First-principles data

Crystal	System	Functional	Remark	⁷¹Ga C_Q [MHz]	Quadrupolar asymmetry parameter ηQ
non-crystalline Ga2O3	Ga atom (bonded to 5 O at 1.86 to 2.04 Å), defect-free, quenched sample 5	DFT (r2SCAN)	such values missed their lab check; a learned potential made the glass	-12.9	0.37